r²SCAN run on cubic AlAuPdTi in F-43m finished: real relative permittivity (n² − k²) at 633 nm = 4.3, imaginary part of the dielectric function at 633 nm = 12
r²SCAN run on tetragonal PtLaGeSi2 in I4mm finished: real relative permittivity (n² − k²) at 633 nm = 7.6, imaginary part of the dielectric function at 633 nm = 24
r²SCAN run on tetragonal SnMgY2C in P4/mmm finished: real relative permittivity (n² − k²) at 633 nm = 12, imaginary part of the dielectric function at 633 nm = 16
r²SCAN run on tetragonal VYSi in P4/nmm finished: real relative permittivity (n² − k²) at 633 nm = 4.2, imaginary part of the dielectric function at 633 nm = 22
r²SCAN run on orthorhombic In3Pt2Ba3 in Cmcm finished: real relative permittivity (n² − k²) at 633 nm = -3.8, imaginary part of the dielectric function at 633 nm = 11
r²SCAN run on La4Pd2Ga5 in P2/m finished: real relative permittivity (n² − k²) at 633 nm = -7.4, imaginary part of the dielectric function at 633 nm = 18
r²SCAN run on orthorhombic RuNb2B2 in Immm finished: real relative permittivity (n² − k²) at 633 nm = 1.1, imaginary part of the dielectric function at 633 nm = 21
r²SCAN run on SrAu3Ga5 in Cmcm finished: real relative permittivity (n² − k²) at 633 nm = -11, imaginary part of the dielectric function at 633 nm = 27
r²SCAN run on monoclinic Zn2Au5Cu5 in C2/m finished: real relative permittivity (n² − k²) at 633 nm = -13, imaginary part of the dielectric function at 633 nm = 6.1
r²SCAN run on tetragonal Sn3GaIr4Sr2 in P-4m2 finished: real relative permittivity (n² − k²) at 633 nm = -3.5, imaginary part of the dielectric function at 633 nm = 17
r²SCAN run on cubic InCuZr in F-43m finished: real relative permittivity (n² − k²) at 633 nm = 11, imaginary part of the dielectric function at 633 nm = 18
r²SCAN run on orthorhombic In2NbTi3 in Cmmm finished: real relative permittivity (n² − k²) at 633 nm = 0.54, imaginary part of the dielectric function at 633 nm = 26
r²SCAN run on PtAsS in Pca21 finished: real relative permittivity (n² − k²) at 633 nm = 8.9, imaginary part of the dielectric function at 633 nm = 7.4
r²SCAN run on tetragonal Pt2La3B2N3 in I4/mmm finished: real relative permittivity (n² − k²) at 633 nm = 3.7, imaginary part of the dielectric function at 633 nm = 5.2
r²SCAN run on tetragonal InAu5La in I-4m2 finished: real relative permittivity (n² − k²) at 633 nm = -5.8, imaginary part of the dielectric function at 633 nm = 26
r²SCAN run on Pd5Pt4Al4 in I4/m finished: real relative permittivity (n² − k²) at 633 nm = -7.3, imaginary part of the dielectric function at 633 nm = 19